[PET-MAD] VWAsP(101) surface [Pmn2_1]: adsorption energy of intact H2O from a machine-learned potential, with geometries optimized by the same potential = -0.86 eV
[r2SCAN meta-GGA] Y2Bi2O7 [P2_1]: bulk modulus = 108 GPa
[r2SCAN meta-GGA] Sc5Se3(011) surface [Pnma]: surface formation energy = 0.68 J m-2
[the study of doping limits (r2SCAN, against HSE06's band edges)] SrS3 [Pc]: p-type pinning level E_pin − E_VBM = -1.03 eV
[HSE06 hybrid DFT] ordered ZnGeAs0.5P1.5 [C2]: computed smallest direct band-gap energy Eg,dir = 1.94 eV
[r2SCAN meta-GGA] CaCu5-type YNi5: magnetic moment = 0.32 Bohr magnetons per atom
[r2SCAN+rVV10] CuInSn3S8 [R3m]: E_form = -0.57 eV atom⁻¹
[r2SCAN+rVV10] In7VSe20 [P1], (010) surface: surface formation energy = 0.17 J m-2
[r2SCAN meta-GGA] NbSi [Pnma]: E_form = -0.59 eV atom⁻¹
[r2SCAN+rVV10] Y5S7 [C2/m]: atomic volume = 22.7 Å^3/atom
[r2SCAN+U+rVV10] TiSnO4 [I4_1md], no spin: volumetric mass density = 5.69 g/cm^3
[r2SCAN meta-GGA] SmAlO3 [Pnma], (121) surface (remark: 4f levels left out): valence band maximum below the vacuum level = 6.68 eV